DFT results

* CO adsorbed on Cl-terminated Ge(111), with one Cl on each top Ge atom, adsorbed without dissociation, 0.80/nm²: r2SCAN+rVV10 shortest nonbonded distance from adsorbate C to surface Cl 3.54 Å, largest change in C-O bond length on adsorption 0.000 Å